Within HSE06-D3(BJ)//r2SCAN+rVV10, the reaction O-H* + Ru(cymene)(chd) → O-Ru(chd)(cymene·H)* (Ru(cymene)(chd) = (1,3-cyclohexadiene)(p-cymene)ruthenium) at a full inhibitor layer of bis(dimethylamino)dimethylsilane (bound by SiMe2(NMe2)2 + H* → SiC4H12N* + C2H7N; 0.7 per nm²) on amorphous SiO$_2$ with a methylated surface, used as a model of SiOCH, having 2.8 Si-CH$_3$ and 1.4 OH per square nanometer (lateral cell area: 1.45 nm²) (remark: not checked against measurements; an unconfirmed saddle; one patch of a glass that a learned potential made; the slab may have a lower form) is found to have an apparent barrier (transition state vs. separated reactants) of 1.09 eV, an activation barrier relative to the adsorbed state of 2.03 eV and a ΔE$_{TS}$, inhibited minus uninhibited surface, each at its best site of 0.25 eV.

Within r2SCAN+rVV10, the reaction O-[C4H12NSi]* + Ru(EtCp)2 → O-Ru(EtCp)* + [C4H12NSi]EtCp (Ru(EtCp)2 = bis(ethylcyclopentadienyl)ruthenium) at a full inhibitor layer of bis(dimethylamino)dimethylsilane (bound by SiMe2(NMe2)2 + H* → SiC4H12N* + C2H7N; 1.8 per nm²) on amorphous Al$_2$O$_3$ surface with an OH density of 7.2 nm⁻² (lateral cell area: 1.11 nm²) (remark: not checked against measurements; from a constrained structure, not a true saddle; one patch of a glass that a learned potential made; the slab has a lower form) is found to have an apparent barrier (transition state vs. separated reactants) of 5.38 eV and an activation barrier relative to the adsorbed state of 6.09 eV.

Within rev-vdW-DF2//r2SCAN+rVV10, the reaction Mo(CO)6 → Mo(CO)5* + CO* at a full inhibitor layer of butylphosphonic acid (bound by BuPO3H2 → PC4H10O3* + ½ H2; 5.4 per nm²) on clean tungsten (110) surface (lateral cell area: 1.48 nm²) (remark: not checked against measurements; a structure isn't fully relaxed; an inhibitor lifts off the surface, over an unknown barrier; from a constrained structure, not a true saddle; includes a rearrangement of the surface; the inhibitors move aside, over an unknown barrier) is found to have an apparent barrier (transition state vs. separated reactants) of 4.93 eV, an activation barrier relative to the adsorbed state of 5.36 eV and a ΔE$_{TS}$, inhibited minus uninhibited surface, each at its best site of 9.77 eV.

The reaction C4H10O3P* + H2O → BuPO3H2 + OH* at a full inhibitor layer of butylphosphonic acid (bound by BuPO3H2 → PC4H10O3* + ½ H2; 5.7 per nm²) on clean ruthenium (0001) surface (lateral cell area: 1.57 nm²) was studied in RPBE//r2SCAN+rVV10 (remark: r2SCAN+rVV10 missed its lab check on layers' densities and losses; a higher saddle may lie on the way; a lower path may exist), where its apparent barrier (transition state vs. separated reactants) equals 2.01 eV.

The reaction [C5H7O2]* + MoCp2H2 → H* + [C5H7O2]MoH(C5H5)2 (MoCp2H2 = bis(cyclopentadienyl)dihydridomolybdenum) at a full inhibitor layer of acetylacetone (enol) (bound by Hacac + NH2* → C5H7O2* + NH3; 3.4 per nm²) on a-Si$_3$N$_4$ surface bearing 4.3 NH$_2$ groups and 4.3 NH groups per nm² (lateral cell area: 1.16 nm²) was studied in HSE06-D3(BJ)//r2SCAN+rVV10 (remark: not checked against measurements; a structure isn't fully relaxed; from a constrained structure, not a true saddle; its edge-sharing tetrahedra may be unusually reactive; one patch of a glass that a learned potential made; the slab has a lower form), where its apparent barrier (transition state vs. separated reactants) equals 5.82 eV and its activation barrier relative to the adsorbed state equals 6.52 eV.

The reaction [C6H5S]* + Hf(NMe2)4 → NMe2* + [C6H5S]Hf(NMe2)3 (Hf(NMe2)4 = tetrakis(dimethylamido)hafnium) at a full inhibitor layer of benzenethiol (bound by PhSH + OH* → C6H5S* + H2O; 4.2 per nm²), less one molecule per cell, on amorphous HfO2 with 6.7 OH per nm² (1.19 nm² cell) was studied in r2SCAN+rVV10 (remark: not checked against measurements; from a constrained structure, not a true saddle; one patch of a glass that a learned potential made; the true top may be higher), where its apparent barrier (transition state vs. separated reactants) equals -0.72 eV and its activation barrier relative to the adsorbed state equals 0.17 eV.